DFT results

Compound & Symmetry & Case & Method & Remark & Result & observed \\
\hline
hafnium trisulphide & P2$_1$/m, #11 & hafnium vacancy defect (v$_\text{Hf}$) & r2SCAN+rVV10 with HSE06 band edges & - & (−/2−) thermodynamic transition level above the valence band edge 1.33 eV; (−/2−) thermodynamic transition level below the conduction band edge 0.64 eV & - \\
V$_3$SCl$_7$ & Cm, #8 & - & r2SCAN+U+rVV10 & - & magnetization M 0.00 μ_B/atom & - \\
olivine-type Mg2SiS4 & Pnma & Ni on Mg's site, site 4a at 0 0 0, in the growth that favours it most & r2SCAN with HSE06 band edges & - & energy of formation for net charge +2 with the electron chemical potential at the VBM -0.63 eV; energy of formation for net charge +1 with the electron chemical potential at the VBM -0.60 eV; energy of formation for net charge 0 with the electron chemical potential at the VBM 0.15 eV; energy of formation for net charge -1 with the electron chemical potential at the VBM 3.39 eV; energy of formation for net charge -2 with the electron chemical potential at the VBM 7.15 eV & - \\
lanthanum ruthenium rhodium boride LaRu$_2$RhB$_2$ & Cmmm, #65 & (001)-oriented surface, terminated by half a layer of LaB$_2$, with Ru$_2$Rh beneath & DFT (r2SCAN) & - & outward relaxation of surface B atoms relative to the slab center -0.35 Å; outward relaxation of surface La atoms relative to the slab center 0.15 Å & - \\
Y$_3$CuGeS$_7$ & P6$_3$, #173 & nitrogen incorporated on the sulfur sublattice (N$_\text{S}$), 2b site at fractional coordinates 1/3, 2/3, 0.79, optimal growth conditions for forming this defect & r2SCAN with HSE06 band edges & further charges may be stable & energy of formation for net charge 0 with the electron chemical potential at the VBM 2.90 eV; energy of formation for net charge -1 with the electron chemical potential at the VBM 3.66 eV & - \\
NaGe2VO6 & C2/c & (100) surface, ending in half a plane of NaV over O & r2SCAN+U & - & outward relaxation of surface Na atoms relative to the slab center -0.11 Å; outward relaxation of surface V atoms relative to the slab center -1.10 Å & - \\
BaCo$_{0.5}$Mg$_{0.5}$F$_4$ & P1, #1 & chemically disordered alloy & r2SCAN+U & - & cell volume per atom 14.7 Å³ per atom & - \\
BaMo6S8 & R-3 & (11-20) surface, ending in S over MoS & DFT (r2SCAN) & - & work function 5.15 eV & - \\
BeZnSi$_2$As$_4$ & I$\bar{4}$, #82 & - & DFT (r2SCAN) & - & cell volume per atom 20.2 Å³ per atom & - \\
theta-aluminum(III) oxide & - & nitrogen-gallium pair (N$_\text{O}$–Ga$_\text{Al}$) & hybrid DFT (HSE06) & - & total spin moment for q = +3 0 Bohr magnetons; total spin moment for q = +1 0 Bohr magnetons; total spin moment for q = 0 1 Bohr magnetons; total spin moment for q = -1 0 Bohr magnetons & - \\
C54 titanium digermanide & - & (131)-oriented surface, TiGe$_2$-terminated, with TiGe$_2$ beneath & DFT (r2SCAN) & - & direction-averaged surface stress (tensile positive) 0.8 N/m & - \\
intermetallic TiCuSn & P6$_3$mc, #186 & (0001)-oriented surface, terminated by half a layer of Ti, with Cu beneath & DFT (r2SCAN) & - & work function 3.18 eV & - \\
scandium zirconium carbide Sc$_2$Zr$_3$C$_4$ & C2/m, #12 & (001)-oriented surface, Sc-terminated, with C beneath & DFT (r2SCAN) & - & outward relaxation of surface Sc atoms relative to the slab center -0.11 Å & - \\
terbium hexaboride & Pm$\bar{3}$m, #221 & (111)-oriented surface, terminated by 3 B, with Tb beneath & DFT (r2SCAN) & - & work function 4.20 eV & TbB6 (Pm-3m): work function 3.26 eV (one of two conflicting values) \\
c-elemental silicon & - & germanium-carbon pair (Ge$_\text{Si}$–C$_\text{Si}$) & DFT (r2SCAN) & - & E$_{rel}$ (lowest found at r = 3.85 Å, q = 0, zero at the nearest pair) -0.12 eV; E$_{rel}$ (lowest found at r = 4.52 Å, q = 0, zero at the nearest pair) -0.09 eV; E$_{rel}$ (lowest found at r = 5.45 Å, q = 0, zero at the nearest pair) -0.10 eV & - \\
majindeite (Mg$_2$Mo$_3$O$_8$) & - & hydrogen at an interstitial site (H$_\text{i}$) & r2SCAN with HSE06 band edges & - & ZPL for capture of a valence-band hole (initial charge state 0) 1.73 eV; relaxation energy for hole capture in charge state 0 0.49 eV; mean phonon energy E$_{ph}$ for capture of a hole by the 0 charge state 78 meV; Huang–Rhys factor S (lower bound, hole capture, q = 0) 6.3; ΔE$_b$ (classical, nonradiative hole capture, q = 0) 0.79 eV; free-to-bound emission peak (radiative hole capture, initial q = 0) 1.24 eV & - \\